[r2SCAN] substitutional O at the C site near the interface between SiO2 and the polar faces of 4H-SiC, 6.2 Å into the 4H-SiC from interface 2, the C face, (000-1), of 4H-SiC against SiO2, at a site bonded to 4 Si (remark: one site in one model; shallow levels aren't counted): equilibrium charge state for E_F = E_VBM of 4H-SiC = 2 e, stable charge state for E_F at the 4H-SiC conduction band minimum = 0.00 e